DFT-r2SCAN gives CuAlZrS4 in Imma, orthorhombic (300 K) a frequency below which heat is carried in 100 nm grains (50%) of 55 cm-1 and a frequency below which heat is carried in 100 nm grains (90%) of 176 cm-1.

DFT-r2SCAN predicts that InRhF6 in R-3, rhombohedral (600 K) has a frequency below which heat is carried in 100 nm grains (50%) of 63 cm-1 and a frequency below which heat is carried in 100 nm grains (90%) of 150 cm-1.

r2SCAN+rVV10 predicts that MgGa2Se2S2 in R-3m, rhombohedral (600 K) has a frequency below which heat is carried in 100 nm grains (50%) of 71 cm-1 and a frequency below which heat is carried in 100 nm grains (90%) of 120 cm-1.

DFT-r2SCAN predicts that manganese(II) hexacyanoruthenate(II) in P-31m, trigonal (300 K) has a frequency below which heat is carried in 100 nm grains (50%) of 66 cm-1 and a frequency below which heat is carried in 100 nm grains (90%) of 156 cm-1.

DFT-r2SCAN gives Mg2AlO2(BO3) in Pbam, orthorhombic (300 K) a frequency below which heat is carried in 100 nm grains (50%) of 180 cm-1 and a frequency below which heat is carried in 100 nm grains (90%) of 363 cm-1.

r2SCAN+U predicts that MgNi2F6 in P-31m, trigonal (600 K) has a frequency below which heat is carried in 100 nm grains (50%) of 114 cm-1 and a frequency below which heat is carried in 100 nm grains (90%) of 298 cm-1.

DFT-r2SCAN predicts that IrSb2 in P21/c (at 600 K) has a frequency below which heat is carried in 100 nm grains (50%) of 73 cm-1 and a frequency below which heat is carried in 100 nm grains (90%) of 134 cm-1.

r2SCAN+rVV10 gives K3Bi3HfSe8 in R-3m, rhombohedral (300 K) a frequency below which heat is carried in 100 nm grains (50%) of 42 cm-1 and a frequency below which heat is carried in 100 nm grains (90%) of 121 cm-1.